Simulation summary

Q: What does r2SCAN + SOC give for (VO)2(SeO3)3 (P21/c, No. 14)?
A: The hole-band spin splitting is 0.00 meV, the spin-splitting coefficient αVB is 0.00 eV Å, the magnitude of the conduction-band spin splitting is 0.00 meV and the conduction-band spin-splitting constant α is 0.00 eV Å.

Q: What does r2SCAN + SOC give for AgCdTeBr (R3m, No. 160)?
A: The hole-band spin splitting is 0.00 meV, the magnitude of the conduction-band spin splitting is 0.00 meV and the conduction-band spin-splitting constant α is 0.08 eV Å.

Task: estimate the r2SCAN + SOC result for Rb2Pb3O6 (C2/m).
Answer: hole-band spin splitting 0.00 meV, spin-splitting coefficient αVB 0.00 eV Å, magnitude of the conduction-band spin splitting 0.00 meV and conduction-band spin-splitting constant α 0.00 eV Å

Q: What does r2SCAN + SOC give for LiInP2O7 (P21, No. 4)?
A: The hole-band spin splitting is 1 meV and the magnitude of the conduction-band spin splitting is 0.00 meV.

Q: What does r2SCAN + SOC give for Ag5BiTe4 (Pmmn, No. 59)?
A: The hole-band spin splitting is 0.00 meV, the spin-splitting coefficient αVB is 0.00 eV Å, the magnitude of the conduction-band spin splitting is 0.00 meV and the conduction-band spin-splitting constant α is 0.00 eV Å.

Task: estimate the r2SCAN + SOC result for RbNaSnF6 (P-31c, No. 163).
Answer: hole-band spin splitting 0.00 meV, spin-splitting coefficient αVB 0.00 eV Å, magnitude of the conduction-band spin splitting 0.00 meV and conduction-band spin-splitting constant α 0.00 eV Å

Q: What does r2SCAN + SOC give for KAg2InCl6 (R3, No. 146)?
A: The hole-band spin splitting is 12 meV, the spin-splitting coefficient αVB is 0.15 eV Å and the magnitude of the conduction-band spin splitting is 0.00 meV.

Q: What does r2SCAN + SOC give for C10H19N2O4P (P21, No. 4)?
A: The hole-band spin splitting is 1 meV and the magnitude of the conduction-band spin splitting is 0.00 meV.

Task: estimate the r2SCAN + SOC result for MgSbAsO6 (P-31c, No. 163).
Answer: hole-band spin splitting 0.00 meV, spin-splitting coefficient αVB 0.00 eV Å, magnitude of the conduction-band spin splitting 0.00 meV and conduction-band spin-splitting constant α 0.00 eV Å

Task: estimate the r2SCAN + SOC result for CsTl5O8 (C2/m).
Answer: hole-band spin splitting 0.00 meV, spin-splitting coefficient αVB 0.00 eV Å, magnitude of the conduction-band spin splitting 0.00 meV and conduction-band spin-splitting constant α 0.00 eV Å

Q: What does r2SCAN + SOC give for Rb2AgMgCl5 (Cmc21, No. 36)?
A: The hole-band spin splitting is 110 meV, the spin-splitting coefficient αVB is 0.41 eV Å and the magnitude of the conduction-band spin splitting is 0.00 meV.

Task: estimate the r2SCAN + SOC result for PbTcO4F (C2/m, No. 12).
Answer: hole-band spin splitting 0.00 meV, spin-splitting coefficient αVB 0.00 eV Å, magnitude of the conduction-band spin splitting 0.00 meV and conduction-band spin-splitting constant α 0.00 eV Å

Task: estimate the r2SCAN + SOC result for SrSnS2 (Cm).
Answer: hole-band spin splitting 45 meV, spin-splitting coefficient αVB 1.3 eV Å, magnitude of the conduction-band spin splitting 55 meV and conduction-band spin-splitting constant α 1.4 eV Å

Task: estimate the r2SCAN + SOC result for zinc-blende LaN.
Answer: hole-band spin splitting 0.00 meV and magnitude of the conduction-band spin splitting 0.00 meV

Q: What does r2SCAN + SOC give for Na2TiSiS5 (Cmc21)?
A: The hole-band spin splitting is 0.00 meV and the magnitude of the conduction-band spin splitting is 0.00 meV.

Q: What does r2SCAN + SOC give for Rb2TlAsF6 (R3)?
A: The hole-band spin splitting is 5 meV, the spin-splitting coefficient αVB is 0.14 eV Å, the magnitude of the conduction-band spin splitting is 33 meV and the conduction-band spin-splitting constant α is 0.36 eV Å.

Q: What does r2SCAN + SOC give for Dion–Jacobson RbCa2Nb3O10?
A: The hole-band spin splitting is 0.00 meV, the spin-splitting coefficient αVB is 0.00 eV Å, the magnitude of the conduction-band spin splitting is 0.00 meV and the conduction-band spin-splitting constant α is 0.00 eV Å.

Q: What does r2SCAN + SOC give for C16H30Al2N2O2 (P-1, No. 2)?
A: The hole-band spin splitting is 0.00 meV, the spin-splitting coefficient αVB is 0.00 eV Å, the magnitude of the conduction-band spin splitting is 0.00 meV and the conduction-band spin-splitting constant α is 0.00 eV Å.

Q: What does r2SCAN + SOC give for Rb3Ca2PaS6 (C2/m, No. 12)?
A: The hole-band spin splitting is 0.00 meV, the spin-splitting coefficient αVB is 0.00 eV Å, the magnitude of the conduction-band spin splitting is 0.00 meV and the conduction-band spin-splitting constant α is 0.00 eV Å.

Q: What does r2SCAN + SOC give for orthorhombic AgNO3?
A: The hole-band spin splitting is 0.00 meV, the spin-splitting coefficient αVB is 0.00 eV Å, the magnitude of the conduction-band spin splitting is 0.00 meV and the conduction-band spin-splitting constant α is 0.00 eV Å.

Task: estimate the r2SCAN + SOC result for AgBiSeF2 (Cmcm, No. 63).
Answer: hole-band spin splitting 0.00 meV, spin-splitting coefficient αVB 0.00 eV Å, magnitude of the conduction-band spin splitting 0.00 meV and conduction-band spin-splitting constant α 0.00 eV Å

Q: What does r2SCAN + SOC give for BaCdAsI (R-3m, No. 166)?
A: The hole-band spin splitting is 0.00 meV, the spin-splitting coefficient αVB is 0.00 eV Å, the magnitude of the conduction-band spin splitting is 0.00 meV and the conduction-band spin-splitting constant α is 0.00 eV Å.

Q: What does r2SCAN + SOC give for RbLu(SO4)2 (P2/c)?
A: The hole-band spin splitting is 0.00 meV, the spin-splitting coefficient αVB is 0.00 eV Å, the magnitude of the conduction-band spin splitting is 0.00 meV and the conduction-band spin-splitting constant α is 0.00 eV Å.

Task: estimate the r2SCAN + SOC result for NaLi2PS4 (I-42m, No. 121).
Answer: hole-band spin splitting 11 meV, spin-splitting coefficient αVB 0.13 eV Å and magnitude of the conduction-band spin splitting 0.00 meV